Simulation summary

| crystal | symmetry | system | observed | functional | remark | vacuum work function [eV] |
|---|---|---|---|---|---|---|
| rhombohedral Ti7Co6 (10-11) | R-3m | 8.3 Å thick film | - | DFT-HSE06 | - | 3.5 |
| tetragonal Ti4VGe3 (101) | I4/mcm | 8.8 Å thick film | - | DFT-HSE06 | - | 3.8 |
| tetragonal Hf2In5 (100) | P4/mbm | 10.2 Å thick film | - | TASK | - | 3.5 |
| monoclinic Nb2W2Mo3 (100) | C2/m | 14.9 Å thick film | - | r2SCAN+SOC | - | 3.9 |
| hexagonal HfTiPd4Al2 (11-20) | P-6m2 | 10.6 Å thick film | - | DFT-r2SCAN | - | 4.5 |
| rhombohedral Ta6NbCo6 (10-11) | R-3m | 12.6 Å thick film | - | DFT-HSE06 | - | 4.2 |
| WIr | - | film, in (110) orientation,, approximately 8 Å thick, with Rh on the outermost Ir sites | - | DFT-PBEsol | - | 4.4 |
| hexagonal Mg3Y3RhPd2 (10-10) | P-62m | 6.3 Å thick film | - | DFT-PBEsol | - | 3.3 |
| monoclinic Zr3CoBi (001) | P21/m | 13.9 Å thick film | - | AM05 | - | 2.9 |
| cubic Au (311) | Im-3m | 12.2 Å thick film | Au (Fm-3m): work function 5.1 eV (approximate value) | DFT-PBEsol | - | 5.3 |
| tetragonal ScRu2Ga2 (100) | P4/mbm | 14.1 Å thick film | - | mBEEF | - | 4.5 |
| tetragonal Sr2CuO2ClI (100) | I4mm | 7.9 Å thick film | - | DFT-r2SCAN | - | 4.3 |
| TaWN2 | Cmc21 | (010) surface, 8.7 Å film | - | DFT-PBEsol | - | 4.5 |
| MgGa | Cmcm | (001) surface, 10.3 Å film | - | DFT-PBEsol | - | 4.2 |
| orthorhombic Mg3Ga2Al (010) | Ibam | 14.2 Å thick film | - | DFT-PBEsol | doubtful | 3.6 |
| hexagonal Ag3CuIn3 (0001) | P63/mmc | 11.2 Å thick film | - | rev-vdW-DF2 | - | 4.4 |